{"formula": "gamma-Ge3N4", "sg": "Fd-3m", "case": "Sc substituting for Ge (6-fold site), 1 in 12", "xc": "PET-OMat-S (machine-learned potential)", "energy of substitution [eV]": -1.58}
{"formula": "SnGeTe2", "sg": "Pm", "xc": "DFT-PBEsol", "density [g cm⁻³]": 6.364, "average nearest-neighbor distance ⟨dNN⟩ [Å]": 2.887, "avg. distance from Ge to its 6 NNs [Å]": 3.087, "avg. distance from Sn to its 6 NNs [Å]": 3.081}
{"formula": "K4NaCl5", "sg": "R-3m", "case": "(11-20) surface, 8.8 Å film", "xc": "PET-OMAD-S (machine-learned potential)", "surface energy per unit area [J m⁻²]": 0.26}
{"formula": "thortveitite-type As2Cd2O7", "case": "(110) surface plane, 11.1 Å thick", "xc": "PBE+D3", "surface energy per unit area [J m⁻²]": 0.56}
{"formula": "bcc Nb", "xc": "WC", "average DOS within approximately ±0.4 eV of the Fermi level [states/eV per atom]": 1.320}
{"formula": "hexagonal C8Rb", "sg": "#191", "case": "(10-10) surface plane, 12.9 Å thick", "xc": "DFT-PBE", "average DOS within approximately ±0.2 eV of the Fermi level [states/eV per atom]": 0.470}
{"formula": "body-centered cubic Mo", "case": "(001) surface plane, 9.5 Å thick", "xc": "DFT (LDA)", "remark": "doubtful: it includes the strain energy of another functional's geometry", "surface energy per unit area [J m⁻²]": 3.65, "expt.": "Mo (Im-3m): mean surface energy 1.96 J/m² (solid at melting point)"}
{"formula": "tetragonal HfO2", "sg": "#137", "case": "(100) surface plane, 7.2 Å thick", "xc": "DFT-PBE", "VBM depth below vacuum [eV]": 5.91}
{"formula": "orthorhombic As2CdRbY", "sg": "#36", "case": "(010) surface plane, 22.5 Å thick", "xc": "PBE+rVV10L", "remark": "doubtful: it includes the strain energy of another functional's geometry", "surface energy per unit area [J m⁻²]": 1.02}
{"formula": "orthorhombic CCsNS", "sg": "#62", "case": "(100) surface plane, 4.0 Å thick", "xc": "DFT-r2SCAN", "surface energy per unit area [J m⁻²]": 0.12}
{"formula": "B31 NiSi", "case": "(100) surface plane, 10.3 Å thick", "xc": "WC", "remark": "doubtful: it includes the strain energy of another functional's geometry", "surface energy per unit area [J m⁻²]": 2.40}
{"formula": "monoclinic PtS2Se2Zr", "sg": "#6", "case": "isolated sheet, 1 layer thick", "xc": "PET-OMAD-S+D3(BJ) (machine-learned potential)", "enthalpy of formation [eV/atom]": -0.74}